First-principles data

| Formula | Case | Functional | Remark | Result |
|---|---|---|---|---|
| amorphous HfO2 with 6.7 OH per nm² | reaction O-H* + HfCpCl3 → O-HfCl3* + CpH (HfCpCl3 = trichloro(cyclopentadienyl)hafnium) at a full inhibitor layer of acetic acid (bound by AcOH + OH* → C2H3O2* + H2O; 6.7 per nm²), less one molecule per cell,, 1.19 nm² cell | rev-vdW-DF2//r2SCAN+rVV10 | not checked against measurements; a surface atom is drawn up, over an unknown barrier; one patch of a glass that a learned potential made | E(adsorbed products) − E(separated reactants) -0.41 eV; net reaction energy with reactants and products at infinite separation -0.05 eV |
| bare TiN(100) surface | reaction [C6H6N]* + ZrCp(NMe2)3 → NMe2* + [C6H6N]Zr(C5H5)(NMe2)2* (ZrCp(NMe2)3 = (cyclopentadienyl)tris(dimethylamido)zirconium) at a full inhibitor layer of aniline (bound by aniline → C6H6N* + ½ H2; 4.5 per nm²), less one molecule per cell,, 1.78 nm² of surface per supercell | rev-vdW-DF2//r2SCAN+rVV10 | not checked against measurements; a product has no bond to the surface, and might desorb; other bonds change too | E(adsorbed products) − E(separated reactants) -0.54 eV |